At the rVV10+SOC level, the (1 1 1) surface plane of Fe3As (space group Pm-3m, cubic) (4.1 Å thick film) shows a density of states within about 0.2 eV of the Fermi energy of 0.736 states/eV per atom, a highest spin magnetic moment among all atomic sites of 2.139 Bohr magnetons and a magnitude of the largest atomic orbital magnetic moment of 0.045 Bohr magnetons.
At the LDA level, the (101) surface of Hf2Ge (space group I4/mcm) (8.2 Å film) shows a density of states within about 0.2 eV of the Fermi energy of 0.737 states/eV per atom.
According to PET-OMat-S (machine-learned potential), MnNb2Ge (space group Ama2, orthorhombic) has an enthalpy of formation of -0.2 eV atom⁻¹.
According to HSE06, the (0 1 0) surface plane of Zr2TiC2 (space group C2/m, monoclinic) (7.0 Å thick film) has a theoretical band gap of 0.0 eV.